{"formula": "Al4As3In2Sb3", "sg": "P3m1", "case": "neutral Va_In center (next to 4 As), 48-atom cell, from the pure elements", "xc": "GGA-PBEsol", "defect formation energy [eV]": 3.0}
{"formula": "ZrSe3 (zirconium triselenide)", "sg": "P21/m", "xc": "SCAN+rVV10", "computed widest gap near the Fermi level [eV]": 0.531, "computed gap between filled and empty levels [eV]": 0.531, "lab value": "optical gap = 1.25 eV (ZrSe3 type)"}